Computed values

monoclinic GeSi$_{5}$ (Pm), strained +1.2% in shear between [010] and [001] by GGA-PBEsol => mean nearest-neighbour (NN) spacing 2.358 angstrom, shortest bond length from Ge to its first coordination sphere 2.382 angstrom, longest Ge bond length in the first coordination shell 2.395 angstrom
hexagonal ScB$_{2}$N$_{3}$ (P6$_{3}$/mmc), fixed AlB$_{2}$N$_{3}$ cell by rev-vdW-DF2 => mean nearest-neighbour (NN) spacing 1.798 angstrom, average distance from the Sc site to its 6 nearest neighbors 2.503 angstrom
GeTiO4 (F-43m), on the lattice of GeSiO4 by GGA-PBEsol (remark: doubtful) => mean nearest-neighbour (NN) spacing 1.665 angstrom
In3GaP2As2 (P-4m2), +1.5% shear strain between [100] and [001] by GGA-PBE => mean nearest-neighbour (NN) spacing 2.554 angstrom, shortest bond length from P to its first coordination sphere 2.577 angstrom, longest P bond length in the first coordination shell 2.590 angstrom
tetragonal NiFeB$_{2}$ (I-4m2), under biaxial strain of -3.6% in the (001) plane, other dimensions fixed by GGA-PBE => mean nearest-neighbour (NN) spacing 1.925 angstrom, shortest bond length from Ni to its first coordination sphere 2.090 angstrom, longest Ni bond length in the first coordination shell 2.177 angstrom
SnBiSbSe4, sheet by GGA-PBEsol => mean nearest-neighbour (NN) spacing 2.873 angstrom, vertical height h between the lowest and highest atoms 10.40 angstrom, lattice parameter along the a axis 4.092 angstrom, average Se-site bond length (first coordination sphere) 2.933 angstrom
orthorhombic ZrLi$_{4}$S$_{3}$O (Cmc2$_{1}$), fixed Li$_{4}$GeS$_{3}$O cell by GGA-PBE => mean nearest-neighbour (NN) spacing 2.107 angstrom, average Zr-site bond length (first coordination sphere) 1.964 angstrom
cubic lead zirconate (Pm-3m) by GGA-PBEsol => mean nearest-neighbour (NN) spacing 2.243 angstrom, lattice parameter along the a axis 4.143 angstrom, average distance from the Zr site to its 6 nearest neighbors 2.072 angstrom; vs observed: a = 4.16 Å (cubic perovskite, paraelectric, 523 K)